Simulation summary

According to harmonic transition-state theory on rev-vdW-DF2, the reaction RuCl4* → RuCl3* + Cl* on Ru/Si-terminated CsCl-type RuSi(110) precovered with 4.1 N(CH3)2 per nm² (0.97 nm² cell) (remark: this method missed its lab check on clean surfaces' barriers; the surface itself rearranges; the layer rearranges into a higher form than its reference, and a lower one may exist; an adsorbed state may be short-lived; the saddle has no imaginary mode on a rigid slab; may be too fast, as any rise to the separated fragments isn't counted) has a log10 of the forward rate constant in s⁻¹ at 200 °C of 8.6, a log10 of the forward rate constant in s⁻¹ at 300 °C of 9.4 and a log10 of the forward rate constant in s⁻¹ at 400 °C of 10.0.
At the ωB97X-D3(BJ) level, gaseous Mo(vtms)(CO)4⁺ (doublet, cation of: tetracarbonyl(vinyltrimethylsilane)molybdenum) (remark: a structure keeps a stray imaginary mode) shows a zero point energy (ZPE) of 5.268 eV.
At the rev-vdW-DF2 level, the transition state for diffusion of F into the Al-terminated θ-CuAl2(001) surface (F coverage 1.4 atoms/nm², between the most stable surface site and the most stable subsurface site up to 2.15 Å deep) shows a F height above the topmost atoms of the clean surface of -0.54 Å, a distance between F and the closest Al atom of 1.94 Å and a net charge on fluorine (Bader partitioning) of -1.08 e.
According to r2SCAN+rVV10 on rev-vdW-DF2 geometries, an ordered monolayer of the carboxylic acid C5H10O2 (R-COOH → RCOO* + ½ H2, R = butyl) on bare CoSi2(111), ending in a Si-Co-Si trilayer (remark: this kind of calculation missed its lab check; at one density or more, includes a rearrangement of the surface) has an energetically most favorable coverage on a per-molecule basis (out of 3.28, 4.1 and 5.47) of 4.10 molecules/nm².
According to r2SCAN ΔSCF on r2SCAN+rVV10 geometries, an N atom (in C2H6N; bonded to 2 C, and to 3 Ta of the surface) of reacted SiMe2(NMe2)2 (split into C4H12NSi (on Ta) and C2H6N (on Ta)) on bare θ-TaN(0001), ending in Ta (coverage 1.12 per nm²) (remark: not checked against measurements; the surface is metastable, as it has a lower form; other products may be lower) has a work-function-corrected N 1s BE shift (adsorbate-free surface Φ added) relative to N bonded to 2 C and Si in gas-phase Me2Si(NMe2)2 of 0.86 eV, an initial-state part of the N 1s shift (relative to N bonded to 2 C and Si in gaseous SiMe2(NMe2)2, after adding the adsorbate-free surface's work function) of 3.89 eV and a final-state (screening) part of the N 1s shift (relative to N bonded to 2 C and Si in gaseous SiMe2(NMe2)2, after adding the adsorbate-free surface's work function) of -3.03 eV.
According to DFT (r2SCAN), Ti substituting for Cu at the coincidence interface of Al-terminated θ-CuAl2(001) with Ti(0001) (one solute atom per 1.08 nm², matched at 3:15 surface cells, rotated by 15°, Ti strained by 0.1% and -3.6%) (remark: not checked against measurements; an idealized interface, with no sites tried inside the Ti; the partner has distorted; the host has moments that may be an artifact; the interface was relaxed in a higher electronic state; may depend strongly on the coverage; the conductor would break within itself first; the fracture surfaces are metastable) has a free-surface segregation energy from a substitutional site in bulk CuAl2, solute on the Ti fracture surface (negative if bound) of 0.12 eV.
At the rev-vdW-DF2 level, the band of the N-H stretch of NH bonded to N and Ru (one mode per cell) at the reacting site after the step O-Ru(EtCp)* + N2H4 → O-Ru(NHNH2)* + EtCpH (earlier: Ru(EtCp)(dmpd) binds at O-H and loses dmpd as Hdmpd; dmpd = 2,4-dimethylpentadienyl) on α-cristobalite SiO2(101) with a single-silanol density of 4.9 nm⁻² (A_cell = 1.6 nm²) (remark: such values missed their lab check in r2SCAN+rVV10; the product may have lower forms) shows a band position (harmonic approximation) of 3253 1/cm.
At the r2SCAN+rVV10 level, a single Au adatom on bare rutile TiO2(110) (remark: depends on the slab's thickness) shows a nearest O neighbor distance in the transition-state geometry of the most favorable hop of 2.32 Å, a saddle-point height over the outermost atom of the clean surface, lowest-energy hopping path of 1.03 Å, an atoms-in-molecules (AIM) charge at the saddle point of the minimum-barrier hop of -0.01 e and a magnitude of the Hirshfeld atomic spin population N↑ − N↓ of the adatom at the easiest hop's saddle point of 0.71 μB.
According to r2SCAN on HSE06 geometries, a complex of Zr incorporated on the Hf sublattice and Ba incorporated on the Hf sublattice in monoclinic HfO2 (charge -1, spin 1/2, about C1 symmetry, nucleus: Ba with 8 O at 2.38 to 3.28 Å, part of the defect, 4.43 Å from the atom with the most spin) (remark: this charge is never the stable one; the isotropic part lacks core polarization) has an isotropic ¹³⁷Ba hyperfine coupling a of 96.0 MHz and an anisotropic ¹³⁷Ba hyperfine parameter b (A∥ = a + 2b) of 30.8 MHz.
According to HSE06 at r2SCAN's lattice, B on Al's site next to Ca on Al's site in wurtzite AlN (P63mc) (charge +1, C1 symmetry, local vibrational mode: the 2nd highest of 2) (remark: may lie within the host's longitudinal optical band) has a harmonic wavenumber ν̃ of 972 1/cm.
According to ωB97M-V//ωB97X-D3(BJ), the gas-phase proton-transfer reaction SiH3N(CH3)2 + (CH3)3CNH2 → SiH3NHC(CH3)3 + HN(CH3)2 has an Eckart κ(T) for the highest transition state at T = 100 °C of 3.8, an Eckart κ(T) for the highest transition state at T = 200 °C of 2.1, an Eckart κ(T) for the highest transition state at T = 300 °C of 1.7 and an Eckart κ(T) for the highest transition state at T = 400 °C of 1.4.
According to optB88-vdW//rev-vdW-DF2, the reaction Ni(tmeda)Cl2* → Ni(CH3N(CH3)CH2CHN(CH3)CH3)Cl2* + H* on Ni/Si-terminated NiSi(010) (axes b < a < c) (tmeda: tetramethylethylenediamine) (remark: this method puts whole depositions too far uphill) has a ΔEr (each adsorbed species calculated separately) of -0.03 eV.